Task: estimate the r2SCAN+rVV10 result for the BCl3/β-Si3N4(0001) adsorption system, bare surface (molecularly adsorbed at 0.67 per nm²) (remark: the surface is metastable, as it has a lower form; at best metastable, as a reacted form is lower in r2SCAN+rVV10).
Answer: slab deformation energy 0.69 eV, adsorbate distortion energy 1.24 eV, adsorbate-slab interaction energy, excluding deformation energies -3.74 eV, non-local van der Waals contribution to the adsorption energy -0.40 eV, change in zero-point energy upon adsorption 0.04 eV and highest-frequency harmonic mode of the adsorbate 1009 cm-1

Task: estimate the r2SCAN+rVV10 result for SiF4 on the fluorinated rutile TiO2(110) surface carrying 5.2 terminal and 5.2 bridging F atoms per nm² (molecularly adsorbed at 0.87 per nm²) (remark: the surface is metastable, as it has a lower form).
Answer: slab deformation energy 0.01 eV, adsorbate distortion energy 0.01 eV, adsorbate-slab interaction energy, excluding deformation energies -0.34 eV, non-local van der Waals contribution to the adsorption energy -0.19 eV, change in zero-point energy upon adsorption 0.02 eV and highest-frequency harmonic mode of the adsorbate 1031 cm-1

Task: estimate the r2SCAN+rVV10 result for Ga(CH3)3 on the clean W (110) face (molecularly adsorbed at 0.88 per nm²) (remark: at best metastable, as a reacted form is lower in r2SCAN+rVV10).
Answer: slab deformation energy 0.31 eV, adsorbate distortion energy 1.38 eV, adsorbate-slab interaction energy, excluding deformation energies -3.73 eV and non-local van der Waals contribution to the adsorption energy -0.59 eV

Q: What does r2SCAN+rVV10 give for SiCl4 on unpassivated TaC(100) (molecularly adsorbed at 0.78 per nm²)?
A: The slab deformation energy is 0.72 eV, the adsorbate distortion energy is 4.27 eV, the adsorbate-slab interaction energy, excluding deformation energies is -7.38 eV, the non-local van der Waals contribution to the adsorption energy is -0.68 eV, the change in zero-point energy upon adsorption is 0.00 eV and the highest-frequency harmonic mode of the adsorbate is 768 cm-1.

Task: estimate the r2SCAN+rVV10 result for BH3 on Si(111) terminated by one H atom per surface Si atom (molecularly adsorbed at 0.87 per nm²).
Answer: slab deformation energy 0.45 eV, adsorbate distortion energy 0.56 eV, adsorbate-slab interaction energy, excluding deformation energies -1.84 eV, non-local van der Waals contribution to the adsorption energy -0.12 eV, change in zero-point energy upon adsorption 0.12 eV and highest-frequency harmonic mode of the adsorbate 2617 cm-1

Q: What does r2SCAN+rVV10 give for SF4 on the hydroxylated (-111) facet of monoclinic-phase HfO2 bearing both terminal (2.3 nm⁻²) and bridging (2.3 nm⁻²) OH (molecularly adsorbed at 0.76 per nm²) (remark: partly dissociated, with a bond stretched by over 18%; at best metastable, as a reacted form is lower in r2SCAN+rVV10)?
A: The slab deformation energy is 0.69 eV, the adsorbate distortion energy is 1.13 eV, the adsorbate-slab interaction energy, excluding deformation energies is -3.09 eV, the non-local van der Waals contribution to the adsorption energy is -0.27 eV, the change in zero-point energy upon adsorption is 0.02 eV and the highest-frequency harmonic mode of the adsorbate is 842 cm-1.

Task: estimate the r2SCAN+rVV10 result for CF3 on hydroxylated α-quartz SiO2(0001) with 9.7 geminal (Q2) silanols per nm² (molecularly adsorbed at 0.70 per nm²).
Answer: slab deformation energy 0.00 eV, adsorbate distortion energy 0.00 eV, adsorbate-slab interaction energy, excluding deformation energies -0.24 eV, non-local van der Waals contribution to the adsorption energy -0.14 eV, change in zero-point energy upon adsorption 0.02 eV and highest-frequency harmonic mode of the adsorbate 1239 cm-1

Q: What does r2SCAN+rVV10 give for BCl3 adsorbed on bare α-Al2O3(0001) (coverage 0.73 per nm², intact) (remark: at best metastable, as a reacted form is lower in r2SCAN+rVV10; a bond of the surface opens)?
A: The slab deformation energy is 2.54 eV, the adsorbate distortion energy is 2.83 eV, the adsorbate-slab interaction energy, excluding deformation energies is -7.45 eV, the non-local van der Waals contribution to the adsorption energy is -0.37 eV, the change in zero-point energy upon adsorption is 0.03 eV and the highest-frequency harmonic mode of the adsorbate is 1090 cm-1.

Q: What does r2SCAN+rVV10 give for SO2 on clean Cu(111) (molecularly adsorbed at 1.14 per nm²)?
A: The slab deformation energy is 0.14 eV, the adsorbate distortion energy is 0.75 eV, the adsorbate-slab interaction energy, excluding deformation energies is -2.02 eV, the non-local van der Waals contribution to the adsorption energy is -0.30 eV, the change in zero-point energy upon adsorption is 0.01 eV and the highest-frequency harmonic mode of the adsorbate is 928 cm-1.

Task: estimate the r2SCAN+rVV10 result for H2S adsorbed on bare InP(110) (coverage 0.68 per nm², intact).
Answer: slab deformation energy 0.11 eV, adsorbate distortion energy 0.02 eV, adsorbate-slab interaction energy, excluding deformation energies -1.02 eV, non-local van der Waals contribution to the adsorption energy -0.16 eV, change in zero-point energy upon adsorption 0.06 eV and highest-frequency harmonic mode of the adsorbate 2339 cm-1

Q: What does r2SCAN+rVV10 give for CH2 on clean Ru(0001) (molecularly adsorbed at 0.99 per nm²)?
A: The slab deformation energy is 0.19 eV, the adsorbate distortion energy is 0.69 eV, the adsorbate-slab interaction energy, excluding deformation energies is -5.48 eV, the non-local van der Waals contribution to the adsorption energy is -0.19 eV, the change in zero-point energy upon adsorption is 0.12 eV and the highest-frequency harmonic mode of the adsorbate is 3027 cm-1.

Q: What does r2SCAN+rVV10 give for Si2H6 adsorbed on TiN(111), with a full layer of O in the places of the next N, and H on one O in three (coverage 1.08 per nm², intact) (remark: an idealized termination)?
A: The slab deformation energy is 0.01 eV, the adsorbate distortion energy is 0.05 eV, the adsorbate-slab interaction energy, excluding deformation energies is -0.48 eV and the non-local van der Waals contribution to the adsorption energy is -0.28 eV.

Task: estimate the r2SCAN+rVV10 result for GaMe3 adsorbed on fluorinated monoclinic ZrO2(-111), with 18.0 F per nm² (molecularly adsorbed at 0.75 per nm²) (remark: the surface is metastable, as it has a lower form; a bond of the surface opens).
Answer: slab deformation energy 0.86 eV, adsorbate distortion energy 0.49 eV, adsorbate-slab interaction energy, excluding deformation energies -2.09 eV and non-local van der Waals contribution to the adsorption energy -0.26 eV

Q: What does r2SCAN+rVV10 give for SiMe3Cl adsorbed on bare bixbyite Y2O3(111) (molecularly adsorbed at 0.52 per nm²) (remark: at best metastable, as a reacted form is lower in r2SCAN+rVV10)?
A: The slab deformation energy is 0.08 eV, the adsorbate distortion energy is 0.14 eV, the adsorbate-slab interaction energy, excluding deformation energies is -1.30 eV and the non-local van der Waals contribution to the adsorption energy is -0.35 eV.

Task: estimate the r2SCAN+rVV10 result for NH2 on a hydroxylated hexagonal La2O3(0001) slab with 10.0 surface OH per nm² (molecularly adsorbed at 0.83 per nm²) (remark: one of several forms of this termination; the surface is metastable, as it has a lower form).
Answer: slab deformation energy 0.23 eV, adsorbate distortion energy 0.00 eV, adsorbate-slab interaction energy, excluding deformation energies -0.88 eV, non-local van der Waals contribution to the adsorption energy -0.16 eV, change in zero-point energy upon adsorption 0.12 eV and highest-frequency harmonic mode of the adsorbate 3418 cm-1

Task: estimate the r2SCAN+rVV10 result for MgCp2 adsorbed on bare Ge(100), with buckled dimers (p(2×2)) (molecularly adsorbed at 0.78 per nm²) (remark: partly dissociated, with a bond stretched by over 18%).
Answer: slab deformation energy 0.49 eV, adsorbate distortion energy 2.08 eV, adsorbate-slab interaction energy, excluding deformation energies -3.92 eV and non-local van der Waals contribution to the adsorption energy -0.47 eV

Q: What does r2SCAN+rVV10 give for AlEt3 adsorbed on fluorinated wurtzite ZnO(10-10), with 11.9 F per nm² (coverage 0.75 per nm², intact) (remark: the surface is metastable, as it has a lower form; a bond of the surface opens)?
A: The slab deformation energy is 1.77 eV, the adsorbate distortion energy is 1.62 eV, the adsorbate-slab interaction energy, excluding deformation energies is -5.29 eV and the non-local van der Waals contribution to the adsorption energy is -0.49 eV.

Task: estimate the r2SCAN+rVV10 result for iPrOH adsorbed on bare monoclinic WO3(001) (coverage 0.92 per nm², intact) (remark: distant slab atoms move, so it may depend on the cell's size).
Answer: slab deformation energy 0.30 eV, adsorbate distortion energy 0.09 eV, adsorbate-slab interaction energy, excluding deformation energies -1.91 eV and non-local van der Waals contribution to the adsorption energy -0.38 eV

Q: What does r2SCAN+rVV10 give for HF adsorbed on a bare Si0.5Ge0.5(100) slab, p(2×2), dimers buckled (molecularly adsorbed at 0.82 per nm²) (remark: one random arrangement of the alloy)?
A: The slab deformation energy is 0.06 eV, the adsorbate distortion energy is 0.03 eV, the adsorbate-slab interaction energy, excluding deformation energies is -0.44 eV, the non-local van der Waals contribution to the adsorption energy is -0.07 eV, the change in zero-point energy upon adsorption is 0.05 eV and the highest-frequency harmonic mode of the adsorbate is 3359 cm-1.

Task: estimate the r2SCAN+rVV10 result for PH3/h-BN (freestanding monolayer) (molecularly adsorbed at 0.74 per nm²).
Answer: slab deformation energy 0.00 eV, adsorbate distortion energy 0.00 eV, adsorbate-slab interaction energy, excluding deformation energies -0.19 eV, non-local van der Waals contribution to the adsorption energy -0.11 eV, change in zero-point energy upon adsorption 0.03 eV and highest-frequency harmonic mode of the adsorbate 2398 cm-1

Q: What does r2SCAN+rVV10 give for AlMe2Cl adsorbed on θ-TaN(0001), with a full layer of NH in the places of the next N (molecularly adsorbed at 1.12 per nm²) (remark: an idealized termination)?
A: The slab deformation energy is 0.90 eV, the adsorbate distortion energy is 0.95 eV, the adsorbate-slab interaction energy, excluding deformation energies is -3.08 eV and the non-local van der Waals contribution to the adsorption energy is -0.46 eV.

Task: estimate the r2SCAN+rVV10 result for SiH3(NiPr2) on clean Ni(111) (molecularly adsorbed at 1.20 per nm²) (remark: at best metastable, as a reacted form is lower in r2SCAN+rVV10).
Answer: slab deformation energy 0.01 eV, adsorbate distortion energy 0.17 eV, adsorbate-slab interaction energy, excluding deformation energies -1.09 eV and non-local van der Waals contribution to the adsorption energy -0.66 eV

Task: estimate the r2SCAN+rVV10 result for ZnCl2 adsorbate on a hydroxylated In2O3(111) surface (bixbyite structure) with a bridging OH coverage of 3.4 per nm² (molecularly adsorbed at 0.56 per nm²) (remark: a bond of the surface opens).
Answer: slab deformation energy 1.58 eV, adsorbate distortion energy 1.42 eV, adsorbate-slab interaction energy, excluding deformation energies -5.48 eV, non-local van der Waals contribution to the adsorption energy -0.35 eV, change in zero-point energy upon adsorption 0.02 eV and highest-frequency harmonic mode of the adsorbate 376 cm-1

Q: What does r2SCAN+rVV10 give for ZrCl4 on clean Rh(111) (molecularly adsorbed at 1.01 per nm²)?
A: The slab deformation energy is 0.31 eV, the adsorbate distortion energy is 2.93 eV, the adsorbate-slab interaction energy, excluding deformation energies is -6.12 eV, the non-local van der Waals contribution to the adsorption energy is -0.86 eV, the change in zero-point energy upon adsorption is 0.01 eV and the highest-frequency harmonic mode of the adsorbate is 289 cm-1.

Q: What does r2SCAN+rVV10 give for the methanol/Ta(110) adsorption system with a clean substrate surface (molecularly adsorbed at 0.81 per nm²) (remark: at best metastable, as a reacted form is lower in r2SCAN+rVV10)?
A: The slab deformation energy is 0.10 eV, the adsorbate distortion energy is 0.07 eV, the adsorbate-slab interaction energy, excluding deformation energies is -1.28 eV, the non-local van der Waals contribution to the adsorption energy is -0.25 eV, the change in zero-point energy upon adsorption is 0.03 eV and the highest-frequency harmonic mode of the adsorbate is 3394 cm-1.

Q: What does r2SCAN+rVV10 give for Ru(EtCp)2 adsorbed on a free monolayer of MoS2, with one top S in 16 missing (molecularly adsorbed at 0.72 per nm²) (remark: the gap nearly closes, so it's sensitive to the cell and method)?
A: The slab deformation energy is 0.00 eV, the adsorbate distortion energy is 0.03 eV, the adsorbate-slab interaction energy, excluding deformation energies is -0.83 eV and the non-local van der Waals contribution to the adsorption energy is -0.65 eV.